formula & case & functional & remark & result \\
\hline
α-cristobalite SiO2(101) with 4.9 single silanols per nm² & loss peak (mostly the O-H stretch of weakly hydrogen-bonded OH bonded to Si; the lower in wavenumber of 2 such) in the infrared difference spectrum (after less before, reacting groups only, field normal to the surface, 20 cm-1 line width) of the step O-H* + MoCl5 → O-MoCl4* + HCl, 1.6 nm² cell & r2SCAN+rVV10 & such values missed their lab check in r2SCAN+rVV10; the product may have lower forms & harmonic wavenumber 3698 cm-1 \\
freestanding Hf0.5Zr0.5O2 membrane with (111) faces and 6 cation layers, derived from the polar oIII polymorph (Pca2_1) & polar axis c, Hf and Zr in alternate planes, with 1 × (OH⁻ added on the positive face and H⁺ added on the negative face), doped with 1 Si for Hf per 45 Å² cell, dopants in the outermost cation layer at the polarization's negative face & LDA on r2SCAN+rVV10 geometries & not checked against measurements; includes a lasting rearrangement of the host; sensitive to the arrangement of H & change on doping in the vacuum-level step (polarization's positive face minus polarization's negative face) -0.88 eV \\